First-principles data

Compound, Symmetry, System, Theory, Remark, Result
Ni3Sn-type La3Al, P63/mmc, -, HSE, -, DOS within ~0.2 eV of E_F 0.894 states/eV per atom
rhombohedral TiCoPtGa, R3m, -, MGGAC, "doubtful: the average over energy may be far from the value at the Fermi level itself, and can even change the other way", DOS within ~0.4 eV of E_F 0.224 states/eV per atom
Ga2Al3P5, C2, "(100) surface, 17.3 Å film", HSE, -, surface energy γ 1.65 J m-2
orthorhombic PdNiCuSn, Pmmm, "Ag-on-Pd substitution (Ag_Pd), 12.5% Ag substitution", TASK, -, DOS within ~0.4 eV of E_F 0.404 states/eV per atom
SnZnTe2, -, "neutral Sn vacancy in a sheet, 36-atom cell", GGA-PBEsol, doubtful, WF 5.63 eV
A15 Cr₃Si, -, -, OFR2, -, DOS within ~0.4 eV of E_F 0.687 states/eV per atom
Pt3ZnPb2, Cmcm, -, r²SCAN, -, DOS within ~0.4 eV of E_F 0.350 states/eV per atom; G_VRH 31.35 GPa; Young's modulus (Voigt–Reuss–Hill average) 86.03 GPa; Poisson's ratio (Voigt–Reuss–Hill average) 0.372; longitudinal wave velocity of the polycrystalline aggregate 3.240 km s⁻¹; polycrystalline shear wave velocity 1.462 km s⁻¹
trigonal BaScP₂O₈, P3̄m1, "neutral interstitial Li (Liᵢ), 36-atom supercell, referenced to the pure elements", MACE-MPA-0 (machine-learned potential), -, formation energy -4.76 eV
monoclinic ScInSi₂O₇, C2, -, LDA, -, average electron effective mass 0.53 m0
huanzalaite (MgWO₄), -, "Co-on-W substitution (Co_W), 12.5% Co substitution", r²SCAN, -, calculated energy gap between occupied and unoccupied states 0.741 eV
monoclinic Y₆PSe₃S₂, C2/m, "neutral Se-on-S antisite (Se_S), 36-atom supercell, referenced to the pure elements", rev-vdW-DF2, doubtful: it includes the strain energy of another functional's geometry, formation energy 0.83 eV
tetragonal Y₂AgSn, P4/mmm, -, HSE, -, DOS within ~0.4 eV of E_F 0.610 states/eV per atom
trigonal CrHfCN, P3m1, -, r2SCAN+rVV10, -, DOS within ~0.4 eV of E_F 0.219 states/eV per atom; electron spin polarization in an energy window around E_F 51.40 %; maximum local spin moment 2.571 Bohr magnetons
rhombohedral Nb₂CrRu₃, R3̄m, -, RPA@PBEsol, doubtful: it includes the strain energy of another functional's geometry, ΔE_f -0.11 eV/atom
orthorhombic Ta₃NbS₈, Immm, -, r²SCAN, -, V/N 20.2 Å3/atom
tetragonal PrBi₂O₄I, P4/mmm, "neutral missing I atom (v_I), 32-atom simulation cell", MS0, -, DOS within ~0.4 eV of E_F 0.268 states/eV per atom; electron spin polarization in an energy window around E_F 77.86 %; net spin magnetic moment per cell 8.066 Bohr magnetons; maximum local spin moment 1.900 Bohr magnetons
kesterite-type Cu₂ZnSnS₄, -, "Ni-on-Zn substitution (Ni_Zn), 1 of 4 replaced", r2SCAN+rVV10, -, net spin magnetic moment per cell 2 Bohr magnetons; maximum local spin moment 1.102 Bohr magnetons
RbICl6, C2/m, "F substituting for Cl (site 1 of 2), 1 in 24", GGA-PBEsol, -, avg. dopant–NN distance 2.004 Å
WRuCoSi3, Pmm2, -, LDA, -, DOS within ~0.4 eV of E_F 0.422 states/eV per atom
tetragonal Sc₂InN₃, P4/nmm, -, HSE, -, ΔE_f -1.32 eV/atom
zinc-blende GaN, -, "Cr-on-Ga substitution (Cr_Ga), 12.5% Cr substitution", DD-RSH-CAM, -, net spin magnetic moment per cell 3 Bohr magnetons; maximum local spin moment 3.160 Bohr magnetons
trigonal MgZn₃SSe₃(112̄0) slab, P3m1, 6.0 Å thin film, GGA-PBEsol, -, surface energy γ 0.41 J m-2
monoclinic In₂AlGaSSe₃, Pm, -, HSE06+D3(BJ), -, calculated E_g 1.59 eV
tetragonal AgCuTl₂Cl₆(100) slab, I4/mmm, 6.9 Å thin film, HSE, -, calculated E_g 0.99 eV